First-principles data

HSE06 run on ordered Sr0.875Ca0.125Ta4O11 in P312, No. 149 finished: calculated band gap with spin-orbit coupling = 4.89 eV